Relaxed structures from a DFT study of AsH3 adsorbed on hydroxylated monoclinic HfO2(001), with 7.6 bridging OH per nm²

They can include metastable forms and reference structures, such as a clean host or a free molecule. Learned potentials proposed many of the starting structures, and made any amorphous part.

A slab (AsH19Hf32O72), relaxed in r2SCAN+rVV10 with the first 36 atoms held:
124
Lattice="10.179 0 0 0 10.3684 0 0 0 28" pbc="T T F"
H 3.292 1.962 5
H 8.381 1.962 5.001
H 3.289 7.146 5
H 8.379 7.145 5
O 3.831 1.323 5.473
O 8.92 1.323 5.473
O 3.829 6.508 5.472
O 8.919 6.507 5.472
H 0.565 0.193 5.641
H 5.654 0.192 5.641
H 0.564 5.377 5.64
H 5.653 5.374 5.643
O 4.339 3.885 5.775
O 9.429 3.885 5.775
O 4.34 9.069 5.774
O 9.429 9.069 5.774
O 1.188 0.791 6.1
O 6.277 0.791 6.099
O 1.187 5.975 6.099
O 6.276 5.973 6.1
Hf 2.993 4.966 6.691
Hf 8.083 4.966 6.691
Hf 2.994 10.15 6.691
Hf 8.083 10.15 6.691
Hf 5.069 2.405 6.925
Hf 10.159 2.406 6.925
Hf 5.069 7.59 6.924
Hf 10.158 7.59 6.924
O 1.733 3.438 7.218
O 6.823 3.437 7.218
O 1.733 8.621 7.218
O 6.823 8.621 7.218
O 3.591 1.225 8.029
O 8.681 1.225 8.029
O 3.591 6.409 8.028
O 8.681 6.409 8.028
O 4.032 3.887 8.315
O 9.126 3.888 8.311
O 4.034 9.071 8.31
O 9.123 9.071 8.31
O 0.815 1.644 8.835
O 5.904 1.645 8.836
O 0.815 6.827 8.836
O 5.902 6.83 8.837
Hf 2.46 2.774 9.205
Hf 7.553 2.772 9.201
Hf 2.463 7.955 9.202
Hf 7.553 7.954 9.201
Hf 4.698 0.217 9.654
Hf 9.787 0.217 9.653
Hf 4.699 5.402 9.656
Hf 9.794 5.4 9.658
O 6.392 4.267 9.936
O 1.296 9.442 9.945
O 6.386 9.442 9.943
O 1.302 4.26 9.954
O 3.128 1.329 10.598
O 8.219 1.326 10.594
O 3.128 6.511 10.602
O 8.221 6.51 10.598
O 3.624 3.842 10.886
O 8.717 3.837 10.873
O 3.62 9.021 10.873
O 8.709 9.022 10.873
O 0.364 0.905 11.529
O 5.444 0.895 11.532
O 0.363 6.085 11.542
O 5.448 6.082 11.538
Hf 7.143 4.942 11.814
Hf 2.066 4.954 11.836
Hf 2.055 10.133 11.816
Hf 7.141 10.13 11.814
Hf 4.285 2.4 12.273
Hf 9.387 2.402 12.267
Hf 4.282 7.581 12.275
Hf 9.367 7.579 12.27
O 0.877 3.503 12.627
O 5.973 3.471 12.588
O 0.846 8.698 12.624
O 5.945 8.692 12.627
O 2.706 1.285 13.172
O 7.817 1.274 13.161
O 2.711 6.473 13.185
O 7.785 6.461 13.172
O 8.271 3.946 13.43
O 3.164 9.135 13.429
O 8.255 9.127 13.436
O 3.191 3.962 13.47
O 5.01 1.738 14.255
O 10.095 1.76 14.274
O 4.984 6.958 14.275
O 10.059 6.954 14.268
Hf 6.782 2.734 14.513
Hf 1.681 2.772 14.548
Hf 1.656 7.948 14.533
Hf 6.762 7.944 14.541
Hf 3.744 0.214 14.78
Hf 8.845 0.207 14.783
Hf 8.822 5.395 14.789
Hf 3.743 5.425 14.855
O 5.593 4.358 15.237
O 0.471 4.408 15.324
O 5.566 9.577 15.348
O 0.485 9.59 15.35
O 2.406 1.293 15.719
O 7.49 1.272 15.71
H 6.191 4.96 15.722
H 1.093 5.064 15.718
O 2.281 6.452 15.705
O 7.466 6.468 15.724
H 1.108 10.206 15.788
H 6.192 10.197 15.778
O 2.915 3.845 16.031
O 8.002 3.833 15.99
O 2.924 9.017 15.982
O 8.015 9.021 15.992
H 3.451 3.166 16.45
H 8.553 3.188 16.439
H 3.522 8.387 16.392
H 8.567 8.373 16.435
As 4.735 6.251 17.712
H 4.978 7.689 18.113
H 5.917 5.712 18.479
H 3.711 5.991 18.787

A slab (AsH19Hf32O72), relaxed in r2SCAN+rVV10 with the first 36 atoms held:
124
Lattice="10.179 0 0 0 10.3684 0 0 0 28" pbc="T T F"
H 3.292 1.962 5
H 8.381 1.962 5.001
H 3.289 7.146 5
H 8.379 7.145 5
O 3.831 1.323 5.473
O 8.92 1.323 5.473
O 3.829 6.508 5.472
O 8.919 6.507 5.472
H 0.565 0.193 5.641
H 5.654 0.192 5.641
H 0.564 5.377 5.64
H 5.653 5.374 5.643
O 4.339 3.885 5.775
O 9.429 3.885 5.775
O 4.34 9.069 5.774
O 9.429 9.069 5.774
O 1.188 0.791 6.1
O 6.277 0.791 6.099
O 1.187 5.975 6.099
O 6.276 5.973 6.1
Hf 2.993 4.966 6.691
Hf 8.083 4.966 6.691
Hf 2.994 10.15 6.691
Hf 8.083 10.15 6.691
Hf 5.069 2.405 6.925
Hf 10.159 2.406 6.925
Hf 5.069 7.59 6.924
Hf 10.158 7.59 6.924
O 1.733 3.438 7.218
O 6.823 3.437 7.218
O 1.733 8.621 7.218
O 6.823 8.621 7.218
O 3.591 1.225 8.029
O 8.681 1.225 8.029
O 3.591 6.409 8.028
O 8.681 6.409 8.028
O 4.033 3.887 8.311
O 9.124 3.887 8.311
O 4.033 9.072 8.315
O 9.126 9.072 8.311
O 0.816 1.643 8.836
O 5.902 1.646 8.836
O 0.814 6.828 8.834
O 5.904 6.829 8.835
Hf 2.464 2.772 9.203
Hf 7.553 2.77 9.201
Hf 2.46 7.957 9.205
Hf 7.553 7.956 9.201
Hf 4.699 0.218 9.656
Hf 9.794 0.215 9.658
Hf 4.698 5.402 9.654
Hf 9.788 5.402 9.653
O 1.296 4.258 9.946
O 6.386 4.258 9.943
O 6.393 9.451 9.936
O 1.302 9.444 9.954
O 3.128 1.327 10.602
O 8.222 1.325 10.598
O 3.128 6.513 10.597
O 8.219 6.51 10.594
O 3.62 3.837 10.874
O 8.709 3.838 10.873
O 3.624 9.026 10.886
O 8.717 9.021 10.873
O 0.363 0.901 11.541
O 5.449 0.898 11.538
O 0.364 6.09 11.529
O 5.445 6.08 11.531
Hf 2.056 4.949 11.817
Hf 7.141 4.946 11.813
Hf 2.066 10.138 11.836
Hf 7.143 10.127 11.814
Hf 4.282 2.397 12.275
Hf 9.367 2.395 12.27
Hf 4.286 7.584 12.273
Hf 9.388 7.587 12.268
O 0.846 3.514 12.623
O 5.944 3.509 12.627
O 0.877 8.688 12.628
O 5.973 8.656 12.588
O 2.711 1.289 13.185
O 7.785 1.278 13.172
O 2.707 6.47 13.172
O 7.817 6.458 13.161
O 8.255 3.944 13.436
O 3.164 3.951 13.43
O 8.271 9.13 13.43
O 3.191 9.147 13.471
O 4.984 1.774 14.274
O 10.059 1.769 14.267
O 5.012 6.921 14.255
O 10.095 6.944 14.273
Hf 1.655 2.765 14.533
Hf 6.763 2.76 14.539
Hf 6.783 7.918 14.513
Hf 1.681 7.957 14.549
Hf 8.822 0.211 14.789
Hf 3.744 5.398 14.781
Hf 8.845 5.391 14.784
Hf 3.743 0.242 14.856
O 5.592 9.542 15.236
O 0.47 9.592 15.325
O 0.484 4.404 15.351
O 5.565 4.391 15.35
O 2.282 1.271 15.705
O 7.464 1.285 15.725
O 2.408 6.479 15.72
O 7.492 6.457 15.711
H 6.192 10.143 15.719
H 1.091 10.247 15.721
H 1.108 5.017 15.792
H 6.192 5.011 15.78
O 2.923 3.835 15.985
O 8.014 3.837 15.992
O 2.914 9.031 16.033
O 8.002 9.018 15.99
H 3.521 3.202 16.389
H 8.567 3.188 16.434
H 8.55 8.373 16.442
H 3.449 8.352 16.451
As 4.766 1.076 17.695
H 5.112 2.501 18.067
H 5.923 0.474 18.452
H 3.745 0.905 18.791
